Calculated properties

polar orthorhombic (Pca21) ZrO2 with La on 6.25% of the cation sites and compensating vacancies on 1.56% of the O sites, clamped to the polar phase's (001) plane at 0% biaxial strain, in its own lowest orientation, one quasi-random Zr30La2O63 cell | r²SCAN+rVV10 | cell volume per cation 34.57 Å3 | half the trace of the in-plane stress tensor (tensile positive) 0.0 GPa
gas-phase ion-pair formation e⁻ + Hdmae → NMe2⁺ (rearranged) + CH2CH2OH⁻ + e⁻, parent molecule: 2-dimethylaminoethanol | CCSD(T)//ωB97X-D3(BJ) (remark: not checked against measurements) | thermochemical threshold at 0 K 8.53 eV
bare monoclinic-phase HfO2 (-111) substrate, Cl atom (in Cl2Si; bonded to Si) of the adsorbed product of the step SiCl3* → SiCl2* + Cl* (earlier: Si2Cl6 dissociates at its bond to SiCl3; SiCl3 = trichlorosilyl), coverage 0.76 per nm² | r²SCAN on r²SCAN+rVV10 geometries (remark: the product may have lower forms) | Bader effective charge of chlorine in the ground state -0.72 e | atoms-in-molecules (AIM) charge on Cl with the core vacancy present and its charge counted 0.04 e | number of electrons gained by the adsorbate on core-hole formation from Bader analysis, which overestimates the charge transfer 0.22
pre-reactive complex for gas-phase ligand exchange between TaH3F2 and BH3 to form TaH4F and BH2F, singlet | ωB97M-V//ωB97X-D3(BJ) (remark: not checked against measurements) | ΔH_298 with respect to the isolated reactants -178.7 kJ mol⁻¹
WCl5 on the unpassivated (111) face of bixbyite-phase Y2O3, coverage 0.52 per nm², intact | r²SCAN+rVV10 | surface deformation energy 1.93 eV | adsorbate strain energy (distortion/interaction analysis) 1.80 eV | adsorbate-slab interaction energy, excluding deformation energies -8.14 eV | ΔEc,nl on adsorption (nonlocal dispersion term) -0.56 eV | ΔZPE of adsorption 0.02 eV | highest harmonic vibrational frequency of the adsorbate 392 cm⁻¹
MoO adsorbed on Si-terminated Mo3Si(110) precovered with 11.8 O per nm², 1.35 nm² cell | r²SCAN+rVV10//rev-vdW-DF2 (remark: the same calculation in rev-vdW-DF2 missed its lab check on clean surfaces; the surface itself rearranges; the layer rearranges into a higher form than its reference, and a lower one may exist; the layer has a lower arrangement that the search missed; the clean surface was searched harder than the layer) | change in E_ads with respect to the pristine surface (positive = less strongly bound) 0.34 eV
amorphous multicomponent oxide with In, Ga and Zn cations in a mole ratio of 1:3:2, O atom (bonded to 2 Ga and 2 Zn; 2.64 Å from the defect) at interstitial H (charge -1; as H on metal; nearest metals Zn at 1.6 Å, Ga at 1.9 Å, Ga at 2.7 Å, Zn at 2.7 Å and Zn at 3.6 Å) | r2SCAN (remark: such values missed their lab check; a learned potential made the glass; usually not the lowest form at this charge) | ¹⁷O quadrupole coupling C_Q (eQV_zz/h) 2.91 MHz | quadrupolar asymmetry 0.45
gallium zinc oxide (amorphous, 2 Ga per 1 Zn), Ga atom (with a share of the trapped electrons; neighbours O at 1.84, 1.91 and 1.95 Å; nearest metal Ga at 2.52 Å; 1.59 Å from the defect) at an O vacancy (charge 0; the missing O was bonded to 2 Ga and 1 Zn; nearest metals Ga at 1.5 Å, Ga at 1.6 Å, Zn at 2.4 Å, Zn at 3.1 Å and Ga at 3.2 Å) | r2SCAN (remark: such values missed their lab check; a learned potential made the glass) | nuclear quadrupole coupling constant C_Q of ⁷¹Ga 15.6 MHz | quadrupolar asymmetry 0.75
single Pd adatom at a type-A step edge (square microfacet) of Ir(111) | PBEsol | ΔE(terrace → step foot) -1.051 eV
the reaction CH3CH* → CH3* + CH* on Al-terminated Ni2Al3(10-11) | rev-vdW-DF2 (remark: this method missed its lab check) | energy barrier for the surface reaction from the adsorbed initial state 1.52 eV
reaction Cu(vtms)* → Cu* + vtms* on Cu(111), vtms: vinyltrimethylsilane, SiC5H12 | rev-vdW-DF2 (remark: DFT didn't follow the whole path) | length of the breaking Cu-C bond in the transition state 3.09 Å | magnitude of the TS imaginary frequency with the slab atoms held fixed 42 cm⁻¹ | q_ads(TS), net Bader charge 0.14 e | ΔE_ZPE‡ for the forward reaction -0.04 eV
amorphous In-Ga oxide (In:Ga = 1:5), O atom (bonded to 1 In and 2 Ga; to 2 In and 2 Ga without the defect; 3.73 Å from the defect) at an O vacancy holding one H (charge -1; as H on metal; the missing O was bonded to 1 In and 2 Ga; nearest metals In at 1.9 Å, Ga at 2.0 Å, Ga at 2.8 Å, Ga at 3.5 Å and Ga at 3.6 Å) | LAK on r²SCAN geometries (remark: such values missed their lab check; a learned potential made the glass; it may ionize in a larger cell; metals trap two of the electrons, and in HSE06 such forms are almost never as stable as charge +1; the sign means little, as η is near 1) | ¹⁷O quadrupole coupling C_Q (eQV_zz/h) 3.56 MHz
amorphous Ga-Zn oxide (Ga:Zn = 1:2), Zn atom (bonded to 3 O; to 4 O without the defect; 1.58 Å from the defect) at an O vacancy (charge 0; the missing O was bonded to 1 Ga and 2 Zn; nearest metals Zn at 1.6 Å, Zn at 1.6 Å, Ga at 1.6 Å, Zn at 3.3 Å and Zn at 3.4 Å) | r2SCAN (remark: not checked against measurements; a learned potential made the glass; with the core hole its sign may differ) | Zn 1s binding energy shift in the initial-state approximation, relative to the Zn mean in the pristine film 0.55 eV | Zn 1s binding energy shift in the initial-state approximation, relative to the same atom without the defect 0.91 eV
self-trapped holes (a peroxide at charge +2) in amorphous In-Ga-Zn oxide (In:Ga:Zn = 2:1:2), on atoms within a few Å of an O site at the top of the valence band, originally bonded to Zn at 1.91 Å, Zn at 1.95 Å, In at 2.04 Å, Zn at 2.22 Å | DD-PBE0 (remark: a learned potential made the glass; not checked against measurements, and a related check on crystals missed; a single hole may be bound too weakly; one site in one model) | (+2/+1) thermodynamic transition level below the conduction band edge 1.66 eV | (+2/+1) thermodynamic transition level above the valence band edge 1.56 eV
gaseous Re(OOH)Cl4 | PBE0-D3(BJ)//ωB97X-D3(BJ) (remark: the singlet is spin-contaminated, so the true gap may be twice this; strong spin-orbit coupling is left out) | singlet energy relative to the triplet 30.2 kJ mol⁻¹
amorphous HfO2 film on amorphous Al2O3, O atom (bonded to 2 Al at 1.85 to 2.04 Å and 1 Hf at 2.19 Å; 2.3 Å from the defect's centre; 1.2 Å into the amorphous Al2O3 from the interface) at an O vacancy (charge +2; 0.5 Å into the amorphous Al2O3 from the interface) in a stack | HSE06 ΔSCF (remark: atoms' shifts narrowly missed their lab check; one small model of the interface; includes a wider rearrangement of the stack) | ΔBE(O 1s) vs. the interior mean of defect-free amorphous Al2O3 1.07 eV
pristine anatase TiO2(101), ordered monolayer of the alcohol C10H5F17O (R-OH → RO* + H*, R = 1H,1H,2H,2H-perfluorodecyl, H* on a surface anion), 2.58 molecules per nm², 1 per cell | rev-vdW-DF2 (remark: this kind of calculation missed its lab check; such tilts were far too large; protons moved, so the layer isn't quite the equation's product) | tail tilt angle θ from the surface normal 52 °
near-interfacial aluminum vacancy in the Al2O3/Al0.25Ga0.75N(0001) system, 4.1 Å into the Al0.25Ga0.75N from interface 2, the N face, (000-1), of Al0.25Ga0.75N against Al2O3, at a site bonded to 4 N, Fermi level at the VBM of Al0.25Ga0.75N, against fcc Al | r2SCAN (remark: one site in one model; the defect moves or rebonds away from this site; not converged with the cell's size; not checked against measurements) | formation energy (q = +4) 8.83 eV
Si(110), with one H on each top Si atom, etch step (*Si)(*SiH)2SiH + F(g) → (*Si)(*SiH)2Si• + HF(g) (F• taking H), 1.25 nm² cell | rev-vdW-DF2//r²SCAN+rVV10 (remark: r2SCAN+rVV10 missed its lab check on barriers; a lower path may exist; no saddle was found; semilocal DFT tends to lower or remove radicals' barriers) | maximum energy increase from any state to any later state along the reaction path, counting desorption 0.21 eV
a 3-atom Ag cluster on monolayer 1T-SnS2, lowest flat-lying form | r²SCAN+rVV10 | d_min(Ag-Ag) in the cluster 2.65 Å | distance to the nearest surface S atom 2.49 Å | Bader net charge on the supported cluster (positive = electron-deficient) 0.63 e | Hirshfeld net spin population N↑ − N↓ of the cluster 0.0 μB | E_adh (vs. isolated cluster at its as-adsorbed geometry, positive if bound) 2.64 eV
α-quartz SiO2 in P3221, Hf on Si's site next to Zr on Si's site, charge +1, spin 1/2, about C1 symmetry, nucleus: O with 1 Si at 1.62 Å and 1 Zr at 1.90 Å, 2.52 Å from the atom with the most spin | HSE06 | ¹⁷O hyperfine coupling (Axx + Ayy + Azz)/3 -6.37 MHz | ¹⁷O anisotropic hfi parameter (A∥ − a)/2 -7.56 MHz | ¹⁷O nuclear quadrupole coupling e²Qq/h -2.69 MHz | η_EFG 0.35 | net spin within the atom's Voronoi cell 0.040 electrons | s contribution to the site's PAW-sphere spin magnetisation 0.001 electrons
amorphous multicomponent oxide with In, Ga and Zn cations in a mole ratio of 2:3:1, O atom (neighbours Ga at 1.82 Å (which has 4 O), Ga at 1.86 Å (4 O), Zn at 1.91 Å (3 O); 3.62 Å from the defect) at an O vacancy (charge 0; the missing O was bonded to 2 Ga and 1 Zn; nearest metals Ga at 0.9 Å, Ga at 2.0 Å, Zn at 2.2 Å, Zn at 2.9 Å and Ga at 3.2 Å), 1 eV broadening, energy scale calibrated to ZnO's measured peak | LAK with a full core hole on r²SCAN geometries (remark: such values missed their lab check; a learned potential made the glass; includes a lasting rearrangement of the glass) | O K-edge XANES onset energy at σ = 0.25 Mb 532.95 eV | intensity-weighted mean energy of the O K-edge absorption (528–548 eV) 538.64 eV | 1st peak energy in O K-XANES (of 2 peaks) 535.7 eV | absorption peak position E_peak at the O K edge (peak 2 of 2) 542.6 eV
single-layer α-In2Se3-structured AlInSe3 with atomic planes Se/Al/Se/In/Se from the bottom up, the polar form is the one with its fourfold metal below, uniform polarization reversal at fixed lattice, starting with the fourfold metal below and sixfold above, s is the path length over all atoms | r²SCAN+rVV10 (remark: not checked against measurements) | energy relative to the start at s = 2.45 Å 212.5 meV per 5-atom cell | energy relative to the start at s = 2.84 Å 255.7 meV per 5-atom cell | energy relative to the start at s = 3.25 Å 255.9 meV per 5-atom cell | energy relative to the start at s = 3.64 Å 246.1 meV per 5-atom cell | energy relative to the start at s = 4 Å 224.7 meV per 5-atom cell | energy relative to the start at s = 4.36 Å 203.2 meV per 5-atom cell
amorphous In2O3, O atom (bonded to 4 In; 2.98 Å from the defect) at an O vacancy holding one H (charge +1; as H on metal; the missing O was bonded to 4 In; nearest metals In at 2.3 Å, In at 2.4 Å, In at 2.5 Å, In at 2.6 Å and In at 3.5 Å) | LAK on r²SCAN geometries (remark: such values missed their lab check; a learned potential made the glass) | ¹⁷O quadrupole coupling C_Q (eQV_zz/h) -2.68 MHz